Simulation summary

We ran r²SCAN+D3(BJ) on SiH4 in C2/c and found that its median ħω of optical transitions is 9.073 eV.